First-principles data

| Formula | Case | Method | Remark | ΔE_ads relative to the clean surface (positive = weaker adsorption) [eV] |
|---|---|---|---|---|
| RuCl2(CO) adsorbed on the Ru(0001) surface precovered with 4.9 × 10^14 I atoms/cm² | 1.02 nm² surface supercell | optB88-vdW//rev-vdW-DF2 | the same calculation in rev-vdW-DF2 missed its lab check on clean surfaces; an adsorbed state may be short-lived | 0.59 |
| Rh(CH2CHCH2)3 adsorbed on Rh(111) precovered with 5.1 H per nm² | 1.57 nm² cell | RPBE//rev-vdW-DF2 | the same calculation in rev-vdW-DF2 missed its lab check on clean surfaces; it may split as it lands | 0.04 |
| O2 adsorbed on the Ir(111) surface with 1.9 preadsorbed acetylacetonate ligands per nm² | 1.61 nm² cell, acac: acetylacetonate | optB88-vdW//rev-vdW-DF2 | the same calculation in rev-vdW-DF2 missed its lab check on clean surfaces; an adsorbed state may be short-lived; the clean surface's cell may differ in width | -0.31 |
| atomic hydrogen adsorbed on molybdenum (110) with silicon preadsorbed at 14.3 atoms/nm² | 1.75 nm² surface supercell | optB88-vdW//rev-vdW-DF2 | the same calculation in rev-vdW-DF2 missed its lab check on clean surfaces; the surface itself rearranges; the clean surface's cell may differ in width | 0.22 |
| Ni(CH2CHCH2)_ad on the NiAl(110) facet terminated by both Al and Ni in the presence of 12.8 preadsorbed aluminum atoms per nm² | 0.94 nm² surface supercell | RPBE//rev-vdW-DF2 | the same calculation in rev-vdW-DF2 missed its lab check on clean surfaces; it binds differently on the clean surface | -1.52 |